DFT-r2SCAN predicts that an N dangling bond (backed by two Ga and one Al) with S in place of the N near the interface of Al2O3 on Al0.25Ga0.75N(0001) (depth 1.3 Å in the Al$_{0.25}$Ga$_{0.75}$N, N-polar (000-1) face against Al$_2$O$_3$, interface 2) (remark: one site in one model; not checked against measurements) has a passivation reaction energy (negative if exothermic) exchanging atoms with orthorhombic S8 and N2 molecules (Fermi level at mid-gap of Al0.25Ga0.75N) of -1.28 eV.